Calculated properties

DD-PBE0 gives a peroxo species hosting self-trapped holes (charge state +2) in amorphous InGaZnO4 from a 3 K/ps quench (on atoms within a few Å of an O site at the top of the valence band, originally bonded to Ga at 1.84 Å, Ga at 1.90 Å, Zn at 1.97 Å, In at 2.22 Å) (remark: a learned potential made the glass; not checked against measurements, and a related check on crystals missed; one site in one model) an E_CBM - E(0/+2) of 2.15 eV and an E(0/+2) - E_VBM of 1.44 eV.